θ-Al2O3 [C2/m], vacancy of Al, charge 0, spin 3/2, on the Al site with 4 O at a mean 1.77 Å, about C2 symmetry, nucleus: Al with 6 O at 1.82 to 1.95 Å, part of the defect, 3.58 Å from the atom with the most spin
functional: HSE06
remark: the ground state is unsure
quadrupole coupling eQVzz/h of ²⁷Al: 6.21 MHz
field-gradient asymmetry η: 0.53
net spin on the atom (in its Voronoi cell): -0.009 electrons
net s spin on the atom (in its PAW sphere): -0.003 electrons
net p spin on the atom (in its PAW sphere): -0.005 electrons
net d spin on the atom (in its PAW sphere): -0.002 electrons

Al1 N1, point defect N$_{\mathrm{Al}}$, charge +3, spin 1/2, about Cs symmetry, nucleus: Al with 4 N at 1.87 to 1.91 Å, 1.91 Å from the atom with the most spin
functional: DD-PBE0 on HSE06 geometries
quadrupole coupling eQVzz/h of ²⁷Al: 5.62 MHz
net spin on the atom (in its Voronoi cell): 0.002 electrons